compound & space group & case & method & remark & ΔE vs. Amm2 order [meV/atom] \\
\hline
Sc$_{2}$ZrNiCu$_{2}$Ga$_{3}$ & Cm, No. 8 & - & HSE06 & doubtful: it includes the strain energy of another functional's geometry & -1.638 \\
ScAl3N4 & Amm2 & C2 order & WC & doubtful: it includes the strain energy of another functional's geometry & 0.011 \\
ordered Ga$_{0.25}$Al$_{0.75}$Sb$_{0.25}$P$_{0.25}$As$_{0.5}$ & Imm2, No. 44 & ordered, space group Imm2, 50% unlike pairs & BEEF-vdW & doubtful: it includes the strain energy of another functional's geometry & 15.17 \\
WMoRuCo$_{5}$ & C2, No. 5 & - & HISS & doubtful: it includes the strain energy of another functional's geometry & -3.765 \\